{"formula": "NH₂/NH-terminated β-Si₃N₄(0001) with 6.0 NH₂ nm⁻² and 6.0 NH nm⁻²", "case": "surface N atom (bonded to H and Si, and to Si of the adsorbate; accepting an H bond from N, donating an H bond to N; level with the adsorbate-free surface's top heavy atom) beside the adsorbed product of the step N-SiH(NMe2)2* + H → N-SiH(NMe2)* + HNMe2 (earlier: SiH(NMe2)3 binds at N-H and loses NMe2 as HNMe2), coverage 0.67 per nm²", "xc": "r²SCAN ΔSCF on r²SCAN+rVV10 geometries", "remark": "its lab check passed, but had no case like this; the product may have lower forms", "BE(N 1s) relative to E_vac of the surface prior to adsorption (single-line experimental calibration) [eV]": 401.32, "ΔBE(N 1s) vs. the substrate peak [eV]": 0.90, "N 1s BE shift from the substrate line (initial-state part only) [eV]": 0.61, "screening component of the substrate-referenced nitrogen 1s binding-energy shift [eV]": 0.29}
{"formula": "(101) surface of α-cristobalite SiO₂ with NH₂ at a coverage of 4.9 nm⁻²", "case": "surface N atom (bonded to H and Si, and to Si of the adsorbate; donating an H bond to N; level with the adsorbate-free surface's top heavy atom) beside the adsorbed product of the step N-H* + Si2Cl6 → N-Si(SiCl3)Cl2* + HCl (SiCl3 = trichlorosilyl), coverage 0.61 per nm²", "xc": "HSE06 ΔSCF on r²SCAN+rVV10 geometries", "remark": "its lab check passed, but had no case like this; one of several forms of this termination; the surface is metastable, as it has a lower form; the product may have lower forms", "BE(N 1s) relative to E_vac of the surface prior to adsorption (single-line experimental calibration) [eV]": 402.73}